First-principles data

crystal  space group  case  theory  average nearest-neighbor outward relaxation at the defect site [Å]  largest host-atom relaxation distance [Å]
TiCrIr6  P-6m2  neutral Cr-on-Ir antisite (site 2 of 2), 24-atom cell  r2SCAN meta-GGA  -0.002  0.049
SrNiSi2  No. 160  neutral Sr vacancy, 32-atom host supercell  r2SCAN meta-GGA  -0.005  0.095
In3Ga2Al2As7  No. 119  neutral Al vacancy, 28-atom host supercell  DFT (PBEsol)  -0.282  0.372
Fe4Pt5Ni4  P-1  neutral Fe vacancy, 26-atom cell  r2SCAN meta-GGA  -0.019  0.093
YRhGe  No. 62  neutral Ge on the Rh site, 24-atom host supercell  r2SCAN meta-GGA  0.024  0.324
TaWMo4Al2  No. 166  neutral Al vacancy, 32-atom host supercell  r2SCAN meta-GGA  -0.403  0.726
Na5NpO6  C2/m  neutral Na vacancy (site 2 of 3), 36-atom cell  DFT (PBEsol)  0.090  0.224
Pt4GaSi  No. 123  neutral Si on the Pt site, 24-atom host supercell  r2SCAN meta-GGA  -0.017  0.134
Hf5TiCN5  No. 6  neutral N vacancy (site 3 of 5), 24-atom host supercell  r2SCAN meta-GGA  0.054  0.110
RuAsO4  No. 109  neutral As vacancy, 24-atom host supercell  r2SCAN meta-GGA  0.194  0.285
CaLaSe2  No. 141  neutral Ca vacancy, 32-atom host supercell  r2SCAN meta-GGA  0.063  0.068
Zr4ZnC2Bi  P-6m2  neutral C vacancy, 32-atom cell  r2SCAN meta-GGA  0.067  0.211
Ca2IrCuN  No. 123  neutral Cu vacancy, 30-atom host supercell  r2SCAN meta-GGA  0.011  0.028
GdFe2  No. 227  neutral Gd vacancy, 24-atom host supercell  DFT (PBEsol)  -0.041  0.496
ordered CdS0.75Se0.25  No. 6  neutral Se vacancy, 32-atom host supercell  HSE06 hybrid DFT  -0.254  0.702
Rh5Pt2  No. 139  neutral Rh vacancy (site 3 of 3), 35-atom host supercell  r2SCAN meta-GGA  -0.030  0.055
HfZrSbAs  No. 187  neutral Hf vacancy, 32-atom host supercell  r2SCAN meta-GGA  -0.075  0.087
KHgC2N2I  Cmcm  neutral I vacancy, 28-atom cell  r2SCAN meta-GGA  -0.110  0.164
ordered Ge0.75Si0.25  No. 5  neutral Ge vacancy (site 3 of 5), 24-atom host supercell  r2SCAN meta-GGA  0.222  0.908
ZrNb4VN6  No. 146  neutral Nb on the Zr site, 48-atom host supercell  r2SCAN meta-GGA  -0.041  0.042
Hf4CuS8  I-4m2  neutral Hf vacancy, 26-atom cell  r2SCAN meta-GGA  0.065  0.151
Pd3AuBi2Sb6  R-3  neutral Au-on-Bi antisite, 48-atom cell  r2SCAN meta-GGA  -0.092  0.431
Fe3NiSi4  R3  neutral Ni vacancy, 32-atom cell  r2SCAN meta-GGA  -0.050  0.256
Hf5Ga2C3  P-1  neutral Hf vacancy (site 3 of 3), 30-atom cell  DFT (PBEsol)  0.136  0.497